Simulation summary

* NiAl (nickel monoaluminide) in Pm-3m, no. 221, vacancy-assisted Ta migration, at an Al lattice site with a paired Al vacancy, rich limits bounded by the pure elements or by spontaneously forming vacancies, no competing compounds included: PBEsol on r2SCAN geometries (remark: the same calculation in r2SCAN missed its lab check; an upper bound; diffusion in real samples may be far faster) Q with thermal equilibrium vacancies (Ni-rich limit) 2.64 eV, Q with thermal equilibrium vacancies (Al-rich limit) 3.76 eV